InGa2BSb4 in Pm by r2SCAN meta-GGA → avg. 1NN shell distance (Sb site) 2.573 angstrom
Sr2Sb2O2S3 in C2/m by HSE06 hybrid DFT → avg. 1NN shell distance (Sb site) 1.939 angstrom